Relaxed structures from a DFT study of the Pd adatom on Si-terminated MnP-type PdSi(100)

They can include metastable forms and reference structures, such as a clean host or a free molecule. Learned potentials proposed many of the starting structures, and made any amorphous part.

A slab (Pd65Si56), relaxed in r2SCAN with the first 56 atoms held:
121
Lattice="13.8002 0 0 6.9001 12.2611 0 0 0 24" pbc="T T F"
Pd 4.313 1.894 6.533
Pd 7.763 1.894 6.533
Pd 11.213 1.894 6.533
Pd 14.663 1.894 6.533
Pd 2.587 4.237 6.5
Pd 6.038 4.237 6.5
Pd 9.488 4.237 6.5
Pd 12.938 4.237 6.5
Pd 7.763 8.024 6.533
Pd 11.213 8.024 6.533
Pd 14.663 8.024 6.533
Pd 18.113 8.024 6.533
Pd 6.038 10.367 6.5
Pd 9.488 10.367 6.5
Pd 12.938 10.367 6.5
Pd 16.388 10.367 6.5
Si 4.313 5.688 7.499
Si 7.763 5.688 7.499
Si 11.213 5.688 7.499
Si 14.663 5.688 7.499
Si 7.763 11.818 7.499
Si 11.213 11.818 7.499
Si 14.663 11.818 7.499
Si 18.113 11.818 7.499
Si 2.587 2.622 8.326
Si 6.038 2.622 8.326
Si 9.488 2.622 8.326
Si 12.938 2.622 8.326
Si 6.038 8.753 8.326
Si 9.488 8.753 8.326
Si 12.938 8.753 8.326
Si 16.388 8.753 8.326
Pd 0.863 1.171 9.325
Pd 4.313 1.171 9.325
Pd 7.763 1.171 9.325
Pd 11.213 1.171 9.325
Pd 6.038 4.959 9.292
Pd 9.488 4.959 9.292
Pd 12.938 4.959 9.292
Pd 16.388 4.959 9.292
Pd 4.313 7.302 9.325
Pd 7.763 7.302 9.325
Pd 11.213 7.302 9.325
Pd 14.663 7.302 9.325
Pd 9.488 11.09 9.292
Pd 12.938 11.09 9.292
Pd 16.388 11.09 9.292
Pd 19.838 11.09 9.292
Si 4.313 3.508 10.29
Si 7.763 3.508 10.29
Si 11.213 3.508 10.29
Si 14.663 3.508 10.29
Si 7.763 9.639 10.29
Si 11.213 9.639 10.29
Si 14.663 9.639 10.29
Si 18.113 9.639 10.29
Si 2.574 0.418 11.169
Si 6.048 0.394 11.183
Si 9.496 0.436 11.165
Si 12.931 0.441 11.165
Si 6.036 6.522 11.169
Si 9.477 6.545 11.166
Si 16.412 6.529 11.17
Si 12.938 6.56 11.163
Pd 4.317 1.833 12.093
Pd 7.762 1.875 12.101
Pd 11.209 1.933 12.092
Pd 14.664 1.912 12.096
Pd 2.659 4.187 12.084
Pd 5.981 4.178 12.079
Pd 9.474 4.219 12.094
Pd 12.93 4.253 12.103
Pd 7.751 8.021 12.084
Pd 11.2 8.01 12.096
Pd 14.683 8.019 12.079
Pd 18.132 8.002 12.088
Pd 6.027 10.349 12.053
Pd 12.943 10.316 12.098
Pd 9.467 10.354 12.075
Pd 16.418 10.357 12.058
Si 7.682 5.71 13.089
Si 14.761 5.714 13.084
Si 7.707 11.854 13.121
Si 18.143 11.873 13.124
Si 4.325 5.654 13.228
Si 11.18 5.658 13.159
Si 11.212 11.761 13.191
Si 14.683 11.781 13.165
Si 16.475 8.793 13.95
Si 6.071 2.535 13.995
Si 2.544 2.56 14.006
Si 12.957 8.645 13.957
Si 6.012 8.765 13.967
Si 9.431 8.778 13.977
Si 9.555 2.679 14.062
Si 12.845 2.778 14.08
Pd 11.246 1.241 14.822
Pd 11.122 7.335 14.845
Pd 14.809 7.426 14.844
Pd 4.298 1.227 14.875
Pd 7.847 1.198 14.882
Pd 0.731 1.277 14.871
Pd 6.124 4.894 14.883
Pd 16.334 4.902 14.895
Pd 9.193 4.967 14.898
Pd 13.222 5.068 14.924
Pd 4.323 7.377 14.892
Pd 7.717 7.418 14.876
Pd 12.971 11.016 14.875
Pd 9.313 11.117 14.873
Pd 16.53 11.102 14.875
Pd 19.809 11.082 14.884
Si 4.326 3.51 15.732
Si 7.658 9.622 15.847
Si 11.008 9.784 15.818
Si 7.719 3.369 15.886
Si 14.681 3.436 15.887
Si 18.166 9.598 15.876
Si 14.91 9.716 15.861
Si 11.193 5.238 16.041
Pd 12.926 8.69 16.465

A slab (Pd65Si56), relaxed in r2SCAN with the first 56 atoms held:
121
Lattice="13.8002 0 0 6.9001 12.2611 0 0 0 24" pbc="T T F"
Pd 4.313 1.894 6.533
Pd 7.763 1.894 6.533
Pd 11.213 1.894 6.533
Pd 14.663 1.894 6.533
Pd 2.587 4.237 6.5
Pd 6.038 4.237 6.5
Pd 9.488 4.237 6.5
Pd 12.938 4.237 6.5
Pd 7.763 8.024 6.533
Pd 11.213 8.024 6.533
Pd 14.663 8.024 6.533
Pd 18.113 8.024 6.533
Pd 6.038 10.367 6.5
Pd 9.488 10.367 6.5
Pd 12.938 10.367 6.5
Pd 16.388 10.367 6.5
Si 4.313 5.688 7.499
Si 7.763 5.688 7.499
Si 11.213 5.688 7.499
Si 14.663 5.688 7.499
Si 7.763 11.818 7.499
Si 11.213 11.818 7.499
Si 14.663 11.818 7.499
Si 18.113 11.818 7.499
Si 2.587 2.622 8.326
Si 6.038 2.622 8.326
Si 9.488 2.622 8.326
Si 12.938 2.622 8.326
Si 6.038 8.753 8.326
Si 9.488 8.753 8.326
Si 12.938 8.753 8.326
Si 16.388 8.753 8.326
Pd 0.863 1.171 9.325
Pd 4.313 1.171 9.325
Pd 7.763 1.171 9.325
Pd 11.213 1.171 9.325
Pd 6.038 4.959 9.292
Pd 9.488 4.959 9.292
Pd 12.938 4.959 9.292
Pd 16.388 4.959 9.292
Pd 4.313 7.302 9.325
Pd 7.763 7.302 9.325
Pd 11.213 7.302 9.325
Pd 14.663 7.302 9.325
Pd 9.488 11.09 9.292
Pd 12.938 11.09 9.292
Pd 16.388 11.09 9.292
Pd 19.838 11.09 9.292
Si 4.313 3.508 10.29
Si 7.763 3.508 10.29
Si 11.213 3.508 10.29
Si 14.663 3.508 10.29
Si 7.763 9.639 10.29
Si 11.213 9.639 10.29
Si 14.663 9.639 10.29
Si 18.113 9.639 10.29
Si 2.582 0.426 11.165
Si 6.03 0.427 11.168
Si 9.496 0.427 11.168
Si 12.944 0.427 11.165
Si 6.039 6.529 11.175
Si 9.488 6.53 11.174
Si 12.948 6.544 11.169
Si 16.377 6.544 11.17
Pd 4.315 1.892 12.089
Pd 7.763 1.863 12.081
Pd 11.211 1.893 12.089
Pd 14.663 1.901 12.104
Pd 2.544 4.223 12.117
Pd 6.064 4.197 12.095
Pd 9.462 4.198 12.095
Pd 12.979 4.223 12.116
Pd 7.763 7.989 12.09
Pd 11.222 8.014 12.086
Pd 14.662 8.031 12.092
Pd 18.104 8.013 12.085
Pd 6.035 10.32 12.056
Pd 9.49 10.32 12.058
Pd 12.935 10.359 12.067
Pd 16.391 10.359 12.066
Si 4.33 5.704 13.096
Si 11.196 5.706 13.097
Si 7.761 11.782 13.056
Si 11.185 11.843 13.121
Si 18.141 11.845 13.119
Si 7.762 5.645 13.226
Si 14.662 5.728 13.173
Si 14.665 11.81 13.179
Si 5.956 2.565 14.013
Si 9.572 2.569 14.012
Si 6.049 8.726 13.97
Si 9.473 8.726 13.972
Si 12.908 8.809 13.972
Si 16.422 8.808 13.971
Si 2.366 2.721 14.142
Si 13.158 2.724 14.141
Pd 0.859 0.975 14.851
Pd 4.146 1.275 14.865
Pd 7.766 1.287 14.851
Pd 11.379 1.278 14.864
Pd 5.917 4.931 14.877
Pd 9.608 4.934 14.876
Pd 12.752 5.096 14.897
Pd 16.574 5.092 14.898
Pd 4.322 7.431 14.878
Pd 7.76 7.372 14.884
Pd 11.206 7.434 14.878
Pd 14.665 7.471 14.869
Pd 9.5 11.03 14.857
Pd 19.817 11.028 14.857
Pd 12.85 11.138 14.865
Pd 16.483 11.138 14.866
Si 7.764 3.588 15.666
Si 14.667 9.806 15.728
Si 4.248 3.459 15.848
Si 11.279 3.462 15.848
Si 7.759 9.637 15.787
Si 11.19 9.648 15.814
Si 18.134 9.641 15.82
Pd 14.663 3.415 15.97
Si 14.663 5.696 16.354

A slab (Pd65Si56), relaxed in r2SCAN with the first 56 atoms held:
121
Lattice="13.8002 0 0 6.9001 12.2611 0 0 0 24" pbc="T T F"
Pd 4.313 1.894 6.533
Pd 7.763 1.894 6.533
Pd 11.213 1.894 6.533
Pd 14.663 1.894 6.533
Pd 2.587 4.237 6.5
Pd 6.038 4.237 6.5
Pd 9.488 4.237 6.5
Pd 12.938 4.237 6.5
Pd 7.763 8.024 6.533
Pd 11.213 8.024 6.533
Pd 14.663 8.024 6.533
Pd 18.113 8.024 6.533
Pd 6.038 10.367 6.5
Pd 9.488 10.367 6.5
Pd 12.938 10.367 6.5
Pd 16.388 10.367 6.5
Si 4.313 5.688 7.499
Si 7.763 5.688 7.499
Si 11.213 5.688 7.499
Si 14.663 5.688 7.499
Si 7.763 11.818 7.499
Si 11.213 11.818 7.499
Si 14.663 11.818 7.499
Si 18.113 11.818 7.499
Si 2.587 2.622 8.326
Si 6.038 2.622 8.326
Si 9.488 2.622 8.326
Si 12.938 2.622 8.326
Si 6.038 8.753 8.326
Si 9.488 8.753 8.326
Si 12.938 8.753 8.326
Si 16.388 8.753 8.326
Pd 0.863 1.171 9.325
Pd 4.313 1.171 9.325
Pd 7.763 1.171 9.325
Pd 11.213 1.171 9.325
Pd 6.038 4.959 9.292
Pd 9.488 4.959 9.292
Pd 12.938 4.959 9.292
Pd 16.388 4.959 9.292
Pd 4.313 7.302 9.325
Pd 7.763 7.302 9.325
Pd 11.213 7.302 9.325
Pd 14.663 7.302 9.325
Pd 9.488 11.09 9.292
Pd 12.938 11.09 9.292
Pd 16.388 11.09 9.292
Pd 19.838 11.09 9.292
Si 4.313 3.508 10.29
Si 7.763 3.508 10.29
Si 11.213 3.508 10.29
Si 14.663 3.508 10.29
Si 7.763 9.639 10.29
Si 11.213 9.639 10.29
Si 14.663 9.639 10.29
Si 18.113 9.639 10.29
Si 2.584 0.41 11.167
Si 6.041 0.409 11.167
Si 9.497 0.42 11.17
Si 12.928 0.42 11.17
Si 6.036 6.546 11.165
Si 16.39 6.547 11.165
Si 9.484 6.566 11.16
Si 12.94 6.567 11.159
Pd 4.312 1.868 12.09
Pd 7.756 1.888 12.092
Pd 11.213 1.903 12.091
Pd 14.669 1.889 12.092
Pd 2.632 4.207 12.061
Pd 5.993 4.206 12.061
Pd 9.478 4.205 12.07
Pd 12.948 4.205 12.069
Pd 7.75 8.024 12.084
Pd 11.212 8.024 12.113
Pd 14.675 8.024 12.083
Pd 18.113 7.987 12.09
Pd 6.008 10.335 12.076
Pd 9.511 10.349 12.119
Pd 12.912 10.348 12.12
Pd 16.418 10.334 12.076
Si 11.213 5.628 13.011
Si 7.72 5.725 13.075
Si 14.706 5.726 13.074
Si 7.723 11.83 13.096
Si 11.212 11.831 13.149
Si 14.702 11.828 13.097
Si 4.313 5.657 13.216
Si 18.113 11.82 13.176
Si 2.525 2.617 13.966
Si 6.098 2.616 13.967
Si 9.573 2.686 14.044
Si 12.852 2.687 14.044
Si 6.077 8.718 13.993
Si 16.348 8.719 13.992
Si 9.685 8.835 14.158
Si 12.738 8.834 14.158
Pd 11.213 1.194 14.832
Pd 11.21 7.053 14.806
Pd 0.765 1.262 14.864
Pd 4.311 1.293 14.85
Pd 7.859 1.26 14.864
Pd 9.218 4.945 14.889
Pd 13.205 4.946 14.887
Pd 6.148 4.956 14.858
Pd 16.277 4.957 14.858
Pd 4.313 7.396 14.866
Pd 7.865 7.437 14.853
Pd 14.56 7.437 14.853
Pd 16.345 11.068 14.869
Pd 19.882 11.068 14.87
Pd 9.301 11.209 14.888
Pd 13.122 11.208 14.888
Si 4.312 3.622 15.678
Si 18.113 9.662 15.73
Si 7.766 9.624 15.807
Si 14.659 9.625 15.806
Si 7.724 3.41 15.878
Si 14.7 3.412 15.877
Pd 11.211 9.498 15.983
Si 11.213 5.063 16.078
Si 11.211 11.779 16.326

A slab (Pd65Si56), relaxed in r2SCAN with the first 56 atoms held:
121
Lattice="13.8002 0 0 6.9001 12.2611 0 0 0 24" pbc="T T F"
Pd 4.313 1.894 6.533
Pd 7.763 1.894 6.533
Pd 11.213 1.894 6.533
Pd 14.663 1.894 6.533
Pd 2.587 4.237 6.5
Pd 6.038 4.237 6.5
Pd 9.488 4.237 6.5
Pd 12.938 4.237 6.5
Pd 7.763 8.024 6.533
Pd 11.213 8.024 6.533
Pd 14.663 8.024 6.533
Pd 18.113 8.024 6.533
Pd 6.038 10.367 6.5
Pd 9.488 10.367 6.5
Pd 12.938 10.367 6.5
Pd 16.388 10.367 6.5
Si 4.313 5.688 7.499
Si 7.763 5.688 7.499
Si 11.213 5.688 7.499
Si 14.663 5.688 7.499
Si 7.763 11.818 7.499
Si 11.213 11.818 7.499
Si 14.663 11.818 7.499
Si 18.113 11.818 7.499
Si 2.587 2.622 8.326
Si 6.038 2.622 8.326
Si 9.488 2.622 8.326
Si 12.938 2.622 8.326
Si 6.038 8.753 8.326
Si 9.488 8.753 8.326
Si 12.938 8.753 8.326
Si 16.388 8.753 8.326
Pd 0.863 1.171 9.325
Pd 4.313 1.171 9.325
Pd 7.763 1.171 9.325
Pd 11.213 1.171 9.325
Pd 6.038 4.959 9.292
Pd 9.488 4.959 9.292
Pd 12.938 4.959 9.292
Pd 16.388 4.959 9.292
Pd 4.313 7.302 9.325
Pd 7.763 7.302 9.325
Pd 11.213 7.302 9.325
Pd 14.663 7.302 9.325
Pd 9.488 11.09 9.292
Pd 12.938 11.09 9.292
Pd 16.388 11.09 9.292
Pd 19.838 11.09 9.292
Si 4.313 3.508 10.29
Si 7.763 3.508 10.29
Si 11.213 3.508 10.29
Si 14.663 3.508 10.29
Si 7.763 9.639 10.29
Si 11.213 9.639 10.29
Si 14.663 9.639 10.29
Si 18.113 9.639 10.29
Si 2.568 0.413 11.172
Si 6.06 0.402 11.178
Si 9.484 0.448 11.156
Si 12.929 0.424 11.174
Si 6.044 6.539 11.165
Si 12.929 6.549 11.161
Si 16.406 6.522 11.166
Si 9.493 6.556 11.172
Pd 16.383 10.355 11.996
Pd 4.317 1.838 12.09
Pd 7.763 1.893 12.096
Pd 11.213 1.928 12.086
Pd 14.652 1.885 12.105
Pd 2.654 4.173 12.075
Pd 5.979 4.199 12.079
Pd 9.5 4.238 12.104
Pd 12.926 4.234 12.097
Pd 7.769 8.02 12.08
Pd 11.219 8.01 12.114
Pd 14.662 8.01 12.081
Pd 18.125 8.006 12.086
Pd 6.028 10.344 12.104
Pd 12.975 10.32 12.073
Pd 9.473 10.354 12.094
Si 7.696 5.732 13.082
Si 14.751 5.686 13.057
Si 18.089 11.871 13.106
Si 4.312 5.658 13.224
Si 11.214 5.676 13.186
Si 7.707 11.793 13.2
Si 11.238 11.796 13.152
Si 14.686 11.798 13.197
Si 16.439 8.82 13.866
Si 2.538 2.54 14.005
Si 6.076 2.58 13.994
Si 5.924 8.723 14.02
Si 13.053 8.694 13.991
Si 9.51 8.769 14.008
Si 9.553 2.723 14.075
Si 12.86 2.716 14.061
Pd 11.214 1.244 14.815
Pd 14.904 7.335 14.83
Pd 12.886 11.121 14.773
Pd 16.458 11.132 14.793
Pd 0.747 1.221 14.891
Pd 4.312 1.27 14.882
Pd 7.842 1.258 14.874
Pd 6.144 4.948 14.878
Pd 16.33 4.863 14.886
Pd 9.191 5.019 14.905
Pd 13.229 5.01 14.898
Pd 4.209 7.348 14.904
Pd 11.229 7.363 14.895
Pd 7.729 7.48 14.862
Pd 19.629 11.034 14.916
Pd 9.486 11.111 14.875
Si 4.357 3.55 15.723
Si 7.683 9.751 15.711
Si 11.184 9.736 15.821
Si 7.719 3.413 15.899
Si 14.692 3.398 15.884
Si 11.212 5.198 16.008
Si 17.969 9.574 15.959
Si 15.596 9.273 16.222
Pd 13.254 8.811 16.404
